Simulation summary

K₄NiAu₆Pb₂ (R3̄m) was studied in DFT (PBE), where its heat of formation equals -0.21 eV atom⁻¹.

Within DFT (PBE), Zr2HfSiO8 (Cmmm) is found to have a heat of formation of -3.09 eV atom⁻¹.

Within RPBE, Ti₂N₂O (Cmc2₁) (remark: doubtful: it includes the strain energy of another functional's geometry) is found to have a heat of formation of -1.75 eV atom⁻¹.

Ir₂CoNiAl₄ (P4/mmm) was studied in DFT (PBEsol), where its heat of formation equals -0.77 eV atom⁻¹.

SrAlSiH (P3m1) was studied in DFT (PBEsol), where its heat of formation equals -0.47 eV atom⁻¹.

Within AM05, InTe (Pnnm) (remark: doubtful: it relaxed to a cell whose proportions differ from the given one's by over 8%) is found to have a heat of formation of -0.28 eV atom⁻¹. In the lab, InTe (I4/mcm) shows a formation enthalpy of -0.373 eV/atom (298 K).

tantala (Cmmm) was studied in DFT (PBE), where its heat of formation equals -2.85 eV atom⁻¹. In experiments on Ta2O5 (phase not stated), the formation enthalpy is -2100 kJ/mol (298 K).

Within DFT (PBE), CrTaS4 (P-6m2) (remark: doubtful: it includes the strain energy of another functional's geometry) is found to have a heat of formation of -0.80 eV atom⁻¹.

Within DFT-LDA, zinc metastannate (R3c) is found to have a heat of formation of -1.87 eV atom⁻¹.

ordered AlAs₀.₇₅Sb₀.₂₅ (Cm) was studied in r2SCAN+rVV10 (remark: doubtful: it includes the strain energy of another functional's geometry), where its heat of formation equals -0.48 eV atom⁻¹.

Within DFT (PBEsol), InBSb₂ (R3m) is found to have a heat of formation of 0.45 eV atom⁻¹.

Within PBE+D3(BJ), W₂Mo₂SSe₇ (P3m1) is found to have a heat of formation of -0.65 eV atom⁻¹.

Hf3Nb3C2N4 (C2/m) (C2/m order with 33% unlike pairs) was studied in revTPSS (remark: doubtful: it includes the strain energy of another functional's geometry), where its heat of formation equals -1.33 eV atom⁻¹.

CuPt-ordered GaP₀.₅As₀.₅ was studied in PET-OMAD-S (machine-learned potential), where its heat of formation equals -0.35 eV atom⁻¹.

Li₂BaSrH₆ (P4/mmm) was studied in DFT (PBEsol), where its heat of formation equals -0.56 eV atom⁻¹.

Within DFT (PBEsol), IrRu₇Ge₂Si₆ (Pm) (remark: doubtful: it includes the strain energy of another functional's geometry) is found to have a heat of formation of -0.52 eV atom⁻¹.

ZrNbCSi (R3m) was studied in DFT (PBEsol), where its heat of formation equals -0.63 eV atom⁻¹.

BaSn₃O₄ (Cm) was studied in rev-vdW-DF2, where its heat of formation equals -1.66 eV atom⁻¹.

Within DFT (PBEsol), TlReS₄ (I4₁/amd) (remark: doubtful: it includes the strain energy of another functional's geometry) is found to have a heat of formation of -0.14 eV atom⁻¹.

Pb₃ZrTi₂O₉ (P4mm) was studied in r2SCAN meta-GGA (remark: doubtful: it includes the strain energy of another functional's geometry), where its heat of formation equals -2.58 eV atom⁻¹.

Within PET-OMAD-S (machine-learned potential), Sc₄Ga₃PN₈ (Pm) is found to have a heat of formation of -1.06 eV atom⁻¹.

AuAg₂Cd (P3m1) was studied in PET-OMat-S (machine-learned potential), where its heat of formation equals -0.05 eV atom⁻¹.

Within DFT-LDA, In₄PAsSb₂ (I4̄) is found to have a heat of formation of -0.13 eV atom⁻¹.

Within DFT (PBEsol), vanadium(III) oxyfluoride (P2₁/c) (remark: doubtful: it includes the strain energy of another functional's geometry) is found to have a heat of formation of -2.41 eV atom⁻¹.